First-principles data

PBEsol predicts that HfSiS (P4/nmm) (-1% biaxial strain in the (001) plane) (remark: without LO-TO splitting) has a highest optical phonon frequency at Γ of 391 cm⁻¹.

PET-OMat-S+D3(BJ) (machine-learned potential) predicts that Ge<sub>3</sub>Hf<sub>3</sub>N<sub>8</sub> (Pm) (remark: without LO-TO splitting) has a highest optical phonon frequency at Γ of 881 cm⁻¹.

optB88-vdW gives InGaN2 (R-3m) (remark: without LO-TO splitting) a highest optical phonon frequency at Γ of 527 cm⁻¹.

MACE-MPA-0 (machine-learned potential) predicts that Ag<sub>2</sub>GeO<sub>2</sub> (C2/c) (remark: without LO-TO splitting) has a highest optical phonon frequency at Γ of 456 cm⁻¹.

PBEsol predicts that a 2D slab of ordered W<sub>0.5</sub>Mo<sub>0.5</sub>Se<sub>2</sub> (uniaxial ε = +2.4% along the shortest lattice translation) (remark: without LO-TO splitting) has a highest optical phonon frequency at Γ of 340 cm⁻¹.

PET-MAD-S 1.6 (machine-learned potential) predicts that InAuP<sub>2</sub> (P-4m2) (remark: doubtful: it relaxed to a cell whose proportions differ from the given one's by over 8%; without LO-TO splitting) has a highest optical phonon frequency at Γ of 329 cm⁻¹.

PBEsol gives La<sub>2</sub>YLuO<sub>6</sub> (P3m1) (remark: without LO-TO splitting) a highest optical phonon frequency at Γ of 545 cm⁻¹.

SevenNet-0 (machine-learned potential) gives V<sub>3</sub>P<sub>2</sub>Se<sub>3</sub> (P-62m) (remark: without LO-TO splitting) a highest optical phonon frequency at Γ of 269 cm⁻¹.

PET-OMat-S (machine-learned potential) predicts that CrCo<sub>2</sub> (I4/mmm) (remark: without LO-TO splitting) has a highest optical phonon frequency at Γ of 275 cm⁻¹.

MACE-MPA-0 (machine-learned potential) predicts that CaPbZr<sub>2</sub>O<sub>6</sub> (Pmm2) (remark: without LO-TO splitting) has a highest optical phonon frequency at Γ of 713 cm⁻¹.

SevenNet-l3i5+D3(BJ) (machine-learned potential) predicts that LaScO3 (P3m1) (remark: without LO-TO splitting) has a highest optical phonon frequency at Γ of 563 cm⁻¹.

LDA predicts that ordered Si<sub>0.25</sub>Ge<sub>0.75</sub> (P-6m2) (remark: without LO-TO splitting) has a highest optical phonon frequency at Γ of 464 cm⁻¹.